Compound  Symmetry  Theory  Interband ε2 (3 eV)  Interband ε2 (5 eV)
hexagonal Au3Mg2Y3  P63/mcm  r2SCAN meta-GGA  8.3  6.1